Calculated properties

Crystal; Space group; Case; Method; Remark; Result
Ge3 Ni1 Ru5 Si3; Imm2; [010] axis strained by +2.4%, remaining dimensions unchanged; rSCAN; -; electronic density of states near the Fermi level (within about 0.4 eV) 0.408 states/eV per atom
TiW2MoS8; P3m1; -1.5% uniaxial strain along [11-20]; revTPSS; doubtful: the average over energy may be far from the value at the Fermi level itself, and can even change the other way; electronic density of states near the Fermi level (within about 0.4 eV) 0.132 states/eV per atom
Hf4 N7 Ti3; C2/m; -; LDA; -; electronic density of states near the Fermi level (within about 0.4 eV) 0.378 states/eV per atom
C2 Si1 Ta1; P3m1; -; PBEsol; -; electronic density of states near the Fermi level (within about 0.4 eV) 0.355 states/eV per atom
Ge2 Pb1 Si1; P-4m2; ordered P-4m2 structure; r2SCAN; -; electronic density of states near the Fermi level (within about 0.4 eV) 0.090 states/eV per atom
Al2 Bi1 La3 O9; P4/mmm; -; PBEsol; doubtful; electronic density of states near the Fermi level (within about 0.4 eV) 0.270 states/eV per atom
Cu1 In1 O4 Si1; I2_12_12_1; 3 GPa; LDA; -; electronic density of states near the Fermi level (within about 0.4 eV) 0.305 states/eV per atom
C1 N1 Ti2; P3m1; uniaxial strain ∥ [0001]: +1.2%; PBE; -; "electronic density of states near the Fermi level (within about 0.4 eV) 0.318 states/eV per atom; energy relative to the unstrained structure 1.806 meV per atom; uniaxial stress (tension positive) 5.306 GPa"